DFT results

Al4Cd2S7O (#160) was studied in DFT-PBEsol, where its formation energy equals -1.12 eV per atom.